{"compound": "CoNi2Ge", "space_group": "P4/mmm", "method": "PBEsol+SOC", "total magnetic moment per atom [Bohr magnetons per atom]": 0.3}